DFT results

Ru [P6_3/mmc, hexagonal], (0001) cleavage through a layer of substitutional Zr on Ru sites, Zr coverage 3.95 atoms nm⁻² or 1 per 4 primitive 1×1 cells, no net cell charge, cleavage through a 2.13 Å interlayer gap by r2SCAN+rVV10 on r2SCAN geometries (remark: not checked against measurements) -> change in the work of rigid separation from the pure host value, per zirconium atom -0.76 eV, maximum traction under rigid separation (estimated at the r2SCAN peak-traction opening) 37.7 GPa, relative shift of the maximum traction from the pure-crystal value, estimated at the opening of maximum traction in r2SCAN -10.3 %